Calculated properties

Formula; Symmetry; System; experiment; Method; Remark; Result
Sc₆Sn₂SiTe₃; C2/m, monoclinic; at p = 1 GPa; -; PBEsol; -; density of states within about 0.4 eV of the Fermi level 0.344 states/eV per atom
Co₇In; Fm-3m, cubic; fixed Rh₇In cell; -; r2SCAN; -; lowest optical phonon at the zone centre (negative if imaginary) 78.03 cm⁻¹
Au2ZnSiO4; I-4; on the lattice of Ag2ZnSiO4; -; PBEsol; -; density of states within about 0.2 eV of the Fermi level 0.439 states/eV per atom
C₂H₆Zn; P2₁/c, monoclinic; at p = 2 GPa; -; rVV10; -; lowest optical phonon at the zone centre (negative if imaginary) 66.98 cm⁻¹
Pb5S3Se2; R-3m; -4.5% uniaxial strain along [0001], other dimensions held; -; LDA; -; "energy relative to the unstrained cell 15.32 meV/atom; uniaxial stress, positive in tension -4.186 GPa"
ZnInCd3; Cm; on the lattice of ZnInGa3; -; HSE06; -; calculated band gap 0.00 eV
Pt2Mo-type VNi2; Immm; -; -; HSE06; doubtful: it includes the strain energy of another functional's geometry; formation energy -0.14 eV per atom
germanium(II) selenide; R-3m, rhombohedral; -; GeSe (orthorhombic, Pnma): band gap 1.16 eV; HSE06; -; calculated band gap 0.26 eV
strontium indium oxide; C2, monoclinic; -; -; PBEsol; -; "lowest optical phonon at the zone centre (negative if imaginary) 86.88 cm⁻¹; mean electronic relative permittivity 4.566; long-wavelength refractive index (mean over directions) 2.137"
lead disulfide; Pa-3, cubic; -; -; r2SCAN; -; volume 27.7 Å³ per atom
PbGe₂Si₅; R3m, rhombohedral; -; -; HSE06; doubtful: it includes the strain energy of another functional's geometry; formation energy 0.18 eV per atom
AlB2-type NbB2; P6/mmm; +1.6% biaxial strain in the (10-10) plane; "unstrained NbB2 (C32, P6/mmm): a = 3.1, c = 3.31 Å; unstrained NbB2 (hexagonal, P6/mmm): density 6.8 g/cm³ (298 K)"; r2SCAN; -; "lattice constant c 3.375 Å; density 6.703 g/cm³; mean distance to the nearest neighbour 2.002 Å; shortest distance from Nb to its first shell of neighbours 2.452 Å; longest distance from Nb to its first shell of neighbours 2.474 Å; strain normal to the (10-10) plane -0.748 %"
V2WTi2; R-3m; -; -; PBEsol; -; "lowest optical phonon at the zone centre (negative if imaginary) 142.3 cm⁻¹; resistivity from phonons at 300 K (in the basal plane) 44.05 μΩ cm; resistivity from phonons at 300 K (along c) 62.82 μΩ cm; electron-phonon coupling constant λ 1.010; electrons' mean free path at 300 K 1.724 nm"
Cs3Rb3Au4I2; C2/m; -; -; HSE06; -; "highest zone-centre vibration of the computed cell 83.19 cm⁻¹; energy of mixing from Cs3Au2I and Rb3Au2I in the Immm structure 2.742 meV/atom"
Pd₅AlGe; P4/mmm, tetragonal; fixed Pd₅SnGe cell; -; HSE06; -; calculated band gap 0.00 eV
Pt₂InF₈; C2/m, monoclinic; -; -; r²SCAN+rVV10; doubtful: two programs disagree under rVV10; "density 7.121 g/cm³; lattice constant a 8.204 Å; lattice constant b 7.013 Å; β of the conventional cell 106.7 °"
In₂GaAlSb₃As; P1, triclinic; -; -; HISS; doubtful; electron effective mass 0.15 electron masses
Nb₂Ti₃Mn; R-3m, rhombohedral; -; -; r²SCAN+rVV10; -; volume 16.0 Å³ per atom
YLuV2O8; I-4m2; -; -; CHGNet 0.3.0 (machine-learned potential); -; volume 13.5 Å³ per atom
Zn₄Si; Cmmm, orthorhombic; -; -; PBEsol; -; formation energy 0.13 eV per atom
ZrSnTe₄; I-4, tetragonal; -; -; PBEsol; -; volume 36.0 Å³ per atom
CaY₂SnO₆; R3, rhombohedral; +4.5% equibiaxial strain in (10-10); -; LDA; -; volume 14.2 Å³ per atom
CdBr₃; C2, monoclinic; -; -; r2SCAN; doubtful: it relaxed to a cell whose proportions differ from the given one's by over 8%; volume 35.6 Å³ per atom
Os₃As₂; P-3m1, trigonal; -; -; optB88-vdW; -; volume 16.0 Å³ per atom
Mg₃ZnO₄; P-6m2, hexagonal; -; -; r2SCAN; -; "lattice constant a 3.477 Å; lattice constant c 8.441 Å; density 3.802 g/cm³; mean distance to the nearest neighbour 2.007 Å; shortest distance from Mg to its first shell of neighbours 2.007 Å; longest distance from Mg to its first shell of neighbours 2.113 Å"
LaIr; C2/m, monoclinic; -; -; optB88-vdW; -; volume 28.8 Å³ per atom
WMo; P4₂/mmc, tetragonal; -; -; HSE06; -; volume 15.9 Å³ per atom
Ga₂GeO₅; Cmcm, orthorhombic; -; -; r2SCAN; without LO-TO splitting; highest zone-center phonon 861 cm⁻¹
CaMgAu₂; P4/mmm, tetragonal; +2.4% shear deformation between [100] and [001]; -; PET-MAD-S 1.6 (machine-learned potential); without LO-TO splitting; highest zone-center phonon 243 cm⁻¹
YAgSe2; C2/m; +1% biaxial strain in the (010) plane; -; SevenNet-l3i5 (machine-learned potential); -; volume 26.7 Å³ per atom
CsAg5Bi2; P3m1; -; -; HSE03; -; calculated band gap 0.00 eV
ZrSc₃Au₄; I4mm, tetragonal; -; -; rev-vdW-DF2; doubtful: it includes the strain energy of another functional's geometry; energy of mixing from ZrAu and ScAu in the P4/nmm structure 38.35 meV/atom